Simulation summary

Compound, Space group, Method, "Static permittivity, as AMSET was given it", Polar phonon's effective energy [meV]
Sr3In2P4, Pnnm, phonons at Γ and the response to a field (r2SCAN+rVV10), 15.7, 31